Simulation summary

PBEsol on HSE06 geometries run on zinc-blende GaAs (space group F-43m), interstitial nitrogen atom, charge 0, spin 1/2, about C2v symmetry, nucleus: As with 1 N at 1.78 Å and 2 Ga at 2.41 Å, with the most spin (remark: the isotropic part lacks core polarization; in a test radical the isotropic part was over 25% off the all-electron value) finished: A_iso(⁷⁵As) = 43.4 MHz, ⁷⁵As dipolar hyperfine coupling A_dip (A∥ = A_iso + 2A_dip) = 198 MHz
DD-PBE0 on HSE06 geometries run on Si-I, substitutional arsenic neighboring substitutional zinc, charge 0, spin 1/2, about Cs symmetry, nucleus: As with 3 Si at 2.39 Å and 1 Zn at 2.45 Å, part of the defect, 3.93 Å from the atom with the most spin (remark: the isotropic part lacks core polarization) finished: A_iso(⁷⁵As) = -16.3 MHz, ⁷⁵As dipolar hyperfine coupling A_dip (A∥ = A_iso + 2A_dip) = 2.30 MHz
hybrid DFT (HSE06) run on α-quartz SiO2, arsenic at the silicon position neighboring an interstitial hydrogen atom, charge +1, spin 1/2, about C1 symmetry, nucleus: As with 4 O at 1.71 to 2.20 Å, part of the defect and with the most spin (remark: this charge is never the stable one; the isotropic part lacks core polarization; in a test radical the isotropic part was over 25% off the all-electron value) finished: A_iso(⁷⁵As) = 4126 MHz, ⁷⁵As dipolar hyperfine coupling A_dip (A∥ = A_iso + 2A_dip) = 114 MHz
DD-PBE0 on HSE06 geometries run on 4H-SiC (space group P63mc), As on Si's site next to interstitial N, 4H polytype, charge +1, spin 1/2, on the quasi-cubic site of Si, about C1 symmetry, nucleus: As with 4 C at 1.84 to 1.92 Å, part of the defect, 1.84 Å from the atom with the most spin (remark: the isotropic part lacks core polarization) finished: A_iso(⁷⁵As) = -69.3 MHz, ⁷⁵As dipolar hyperfine coupling A_dip (A∥ = A_iso + 2A_dip) = -5.23 MHz
DD-PBE0 on HSE06 geometries run on wurtzite AlN (space group P63mc), arsenic at the aluminum position, charge +1, spin 1/2, about Cs symmetry, nucleus: As with 4 N at 1.92 to 2.04 Å, part of the defect, 2.04 Å from the atom with the most spin (remark: this charge is never the stable one; the isotropic part lacks core polarization) finished: A_iso(⁷⁵As) = 5552 MHz, ⁷⁵As dipolar hyperfine coupling A_dip (A∥ = A_iso + 2A_dip) = 18.5 MHz